Simulation summary

At the r²SCAN level, an O atom (bonded to 1 In and 2 Ga; 2.68 Å from the defect) at interstitial H (charge -1; as H on metal; nearest metals In at 1.8 Å, Ga at 1.9 Å, Ga at 2.5 Å, Ga at 2.8 Å and In at 3.8 Å) in non-crystalline InGaZnO4 formed by cooling at 3 kelvin per picosecond (remark: not checked against measurements; a learned potential made the glass; usually not the lowest form at this charge; includes a lasting rearrangement of the glass; without the cell's charged background, about 0.2 eV higher per unit of positive charge; with the core hole its sign may differ) shows an initial-state O 1s binding energy relative to the average for oxygen in the defect-free film of 0.28 eV and an initial-state oxygen 1s core-electron binding energy minus that of the same atom without the defect of -0.30 eV.